We ran a study of an altermagnet's splitting in HSE06 (with r2SCAN's k-mesh correction) on tetragonal MnCuLiSe2 (I-4) (remark: from a coarse k-mesh) and found that its mean altermagnetic spin-splitting energy calculated with the HSE06 hybrid functional is 0.109 eV.
When monoclinic ReTlOCl4 (C2/m) is calculated with a test of r2SCAN+rVV10's magnetic order (no splitting calculated), the mean altermagnetic spin-splitting energy calculated with the HSE06 hybrid functional is 0.000 eV.
When rhombohedral TiMnBa2O6 (R-3m) is calculated with a test of r2SCAN+U's magnetic order (no splitting calculated), the mean altermagnetic spin-splitting energy calculated with the HSE06 hybrid functional is 0.000 eV.
When AgRuF4 (P21/c) is calculated with a test of r2SCAN+rVV10's magnetic order (no splitting calculated), the mean altermagnetic spin-splitting energy calculated with the HSE06 hybrid functional is 0.000 eV.
We ran a study of an altermagnet's splitting in HSE06 (with r2SCAN's k-mesh correction) on monoclinic Fe3MnY4O12 (P2_1/c) (remark: from a coarse k-mesh) and found that its mean altermagnetic spin-splitting energy calculated with the HSE06 hybrid functional is 0.134 eV.
We ran a study of an altermagnet's splitting in HSE06 (with r2SCAN's k-mesh correction) on tetragonal Co2Ge3Se8 (I-4) and found that its mean altermagnetic spin-splitting energy calculated with the HSE06 hybrid functional is 0.079 eV.
We ran a study of an altermagnet's splitting in HSE06 (with r2SCAN+rVV10's k-mesh correction) on CsAgFeF6 (P41) (remark: from a coarse k-mesh) and found that its mean altermagnetic spin-splitting energy calculated with the HSE06 hybrid functional is 0.037 eV.
We ran a test of r2SCAN+U's magnetic order (no splitting calculated) on wurtzite CoO (P6_3mc) and found that its mean altermagnetic spin-splitting energy calculated with the HSE06 hybrid functional is 0.000 eV.
When Mn2CrF6 (P21/c) is calculated with a study of an altermagnet's splitting in HSE06 (with r2SCAN+U's k-mesh correction), the mean altermagnetic spin-splitting energy calculated with the HSE06 hybrid functional is 0.009 eV.
When orthorhombic MnKCl3 (Imma) is calculated with a study of an altermagnet's splitting in HSE06 (with r2SCAN+rVV10's k-mesh correction), the mean altermagnetic spin-splitting energy calculated with the HSE06 hybrid functional is 0.008 eV.
We ran a test of r2SCAN's magnetic order (no splitting calculated) on tetragonal Cu2BaO3 (P4_12_12) and found that its mean altermagnetic spin-splitting energy calculated with the HSE06 hybrid functional is 0.000 eV.
We ran a test of r2SCAN+rVV10's magnetic order (no splitting calculated) on tetragonal Co2TeO6 (P4_2/mnm) and found that its mean altermagnetic spin-splitting energy calculated with the HSE06 hybrid functional is 0.000 eV.